Simulation summary

Within r²SCAN, the Cl(i)^{0} defect in mixed-valence perovskite AuCsCl3 (30-site supercell) (remark: doubtful) is found to have a theoretical maximum bandgap in the neighbourhood of the Fermi energy of 1.251 eV. The (010) surface plane of orthorhombic Ta3CN2 (Amm2) (film 13.5 angstroms in thickness) was studied in PET-MAD-S 1.6 (machine-learned potential), where its surface formation energy equals 3.5 J m⁻². Within r²SCAN, the Al(Ge) defect in monoclinic GeSi5 (P2/m) (1-in-4 replacement) (remark: doubtful: it includes the strain energy of another functional's geometry) is found to have a substitution energy E_sub of 0.8 eV. A neutral Pd vacancy in IrPt2PdSi4 (Pm) (under +2% of biaxial strain in the (001) plane (on the ordered crystal's own axes), 32-atom cell) was studied in LDA, where its DOS within ~0.4 eV of EF equals 0.260 states/eV per atom. The (11-20) surface plane of hexagonal ScLiS2 (P-6m2) (film 4.3 angstroms in thickness) was studied in CHGNet 0.3.0 (machine-learned potential), where its surface formation energy equals 0.3 J m⁻². A sheet of Sb2Se3 (Pnma) (2 layers) was studied in PBE+D3(BJ), where its mean nearest-neighbor separation equals 2.676 Å, its distance between the outermost atomic planes equals 11.22 Å and its mean interlayer spacing ⟨d⟩ equals 5.960 Å. trigonal HfSeTe (P3m1) was studied in r²SCAN, where its theoretical band-gap energy equals 0.0 eV. Within PBEsol, Hf2S (P63/mmc) (under -0.8% of biaxial strain in the (0001) plane) is found to have a DOS within ~0.4 eV of EF of 0.438 states/eV per atom. The (110) surface plane of indium antimonide-I (film 7.0 angstroms in thickness) was studied in LDA, where its ionisation energy equals 4.7 eV. Experimentally, it has an ionisation energy of 4.77 eV (single crystal, (110) face, photoelectric threshold). Within LDA, the (100) surface plane of tetragonal ZnCuSrGe2 (I-4m2) (film 4.2 angstroms in thickness) (remark: doubtful) is found to have a DOS within ~0.2 eV of EF of 0.382 states/eV per atom. tetragonal ordered Hf0.5Zr0.5O2 (I4_1/a) was studied in r²SCAN (remark: doubtful: it includes the strain energy of another functional's geometry), where its E_form equals -3.8 eV per atom. The (111) surface plane of antifluorite potassium sulfide (film 16.6 angstroms in thickness) was studied in HSE06@PBE, where its ionisation energy equals 4.0 eV.